Computed values

Formula, Symmetry, Functional, Result
La8CuMn7O24, Pm-3m, r2SCAN+U, elastic constant (C11) 315 GPa; elastic constant (C12) 126 GPa; elastic constant (C44) 92.8 GPa
Mo5Nb3, #44, DFT-r2SCAN, elastic constant (C44) 141 GPa; elastic constant (C55) 79.3 GPa; elastic constant (C66) 75.8 GPa